Simulation summary

1. iron aluminum silicide (FeAl3Si2) (No. 108), Co_{Fe}, 1 out of 4: r2SCAN meta-GGA (remark: doubtful) substitution energy -0.2 eV
2. tetragonal SrCuO2, Mo_{Sr}, 1 out of 8: HSE06 hybrid DFT N(E) within ~0.4 eV of EF 0.114 states/eV per atom, spin polarisation of the electronic states near the Fermi level 0.66 %
3. intermetallic Co2Pt2Cu (No. 44): PBEsol+DMFT maximum long-time d-shell magnetic moment in the paramagnetic phase 1.267 μ_B, largest instantaneous d-electron local moment 1.768 μ_B, QP mass enhancement 2.796
4. magnesium scandium oxide (MgSc2O) (No. 160), (11-20) surface plane, film thickness 6.4 Å: HSE06 hybrid DFT calculated E_gap 0.0 eV
5. Nb2CN (No. 44), (100) surface plane, film thickness 7.4 Å: r2SCAN meta-GGA work function φ 4.0 eV
6. Y5SnS4 (I4/m): r2SCAN meta-GGA mean atomic volume 23 Å³/atom
7. intermetallic VCr3 (No. 123), O_{i}×, 32-atom simulation cell: r2SCAN meta-GGA N(E) within ~0.4 eV of EF 0.596 states/eV per atom
8. scandium silver arsenide (ScAgAs2) (No. 129): PET-OMat-S (machine-learned potential) elastic stiffness coefficient c44 36.38 GPa, Poisson's ratio (Voigt–Reuss–Hill average) 0.302, longitudinal wave speed cL in a polycrystal 4.541 km s⁻¹, shear sound speed (polycrystalline) 2.418 km s⁻¹, Debye temperature from elastic constants 301.7 K
9. cesium potassium palladium hydride (CsKPdH2) (No. 107), K_{Cs}×, 25-atom simulation cell: HSE06 hybrid DFT calculated maximum gap around the Fermi energy 1.669 eV, calculated energy gap between occupied and unoccupied states 1.669 eV
10. barium strontium hafnium oxide (Ba2SrHf2O7) (No. 139), V_{Hf}×, 24-atom simulation cell: r2SCAN+D3(BJ)-ATM total spin magnetic moment of the cell 4 μ_B, maximum local spin moment 0.880 μ_B
11. double perovskite Ba2MgUO6, Sr_{Ba}, 1 out of 8: r2SCAN meta-GGA cell length a 8.370 Å, average distance from the dopant site to its 12 nearest neighbors 2.926 Å, atomic volume change ΔΩ/Ω0 -0.752 %
12. C15 ZrFe2, V_{Fe}×, 24-atom simulation cell: DFT (PBEsol) average outward displacement of the defect's nearest neighbors -0.009 Å, maximum host-atom displacement 0.024 Å
13. strontium palladium antimonide (SrPdSb) (No. 194), Ag_{Pd}, 1 out of 12: r2SCAN meta-GGA N(E) within ~0.4 eV of EF 0.537 states/eV per atom
14. rhombohedral chromic chloride, atomically thin sheet, 2-layer stack: vdW-DF-C09 cleaving energy 0.4 J m-2
15. intermetallic MgFeRh4Al2 (No. 123): r2SCAN meta-GGA N(E) within ~0.4 eV of EF 0.210 states/eV per atom, spin polarisation of the electronic states near the Fermi level 4.83 %, maximum local spin moment 3.376 μ_B
16. intermetallic Ta2W2MoRu5 (No. 10), Co_{Ru} (next to 2 Mo, 5 Ru, 2 Ta and 4 W), 1 out of 15: DFT (PBEsol) N(E) within ~0.4 eV of EF 0.642 states/eV per atom
17. titanium molybdenum ruthenium nitride (TiMo2RuN4) (No. 164): r2SCAN meta-GGA N(E) within ~0.2 eV of EF 0.655 states/eV per atom
18. Ga3AlN2As2 (No. 6), Li_{i}×, 32-atom supercell, referenced to the pure elements: DFT (PBEsol) (remark: doubtful: a reported test of magnetic order or of stability may not show what is said of it) defect formation energy -0.7 eV
19. intermetallic Sc4RuCo (No. 97), (100) surface plane, film thickness 12.5 Å: HSE06 hybrid DFT work function φ 2.6 eV
20. CmPd3 (Pm-3m), (111) surface, 9.4 Å film: HSE06 hybrid DFT (remark: not the ground state; doubtful: it includes the strain energy of another functional's geometry) surface energy per unit area 1.3 J m-2
21. Cd5STeSe3 (No. 8): PET-MAD-S 1.6 (machine-learned potential) mean atomic volume 23 Å³/atom
22. intermetallic Ti5Rh3 (No. 193): r2SCAN meta-GGA cell length a 7.560 Å, c 5.061 Å
23. 2H-CdI2 (P-3m1), sheet, 3 layers: r2SCAN meta-GGA EA 3.8 eV
24. lithium ruthenium oxide (LiRuO3) (No. 12), Ru_{Li}×, 30-atom supercell, referenced to the pure elements: HSE06 hybrid DFT (remark: doubtful: it includes the strain energy of another functional's geometry) defect formation energy 1.3 eV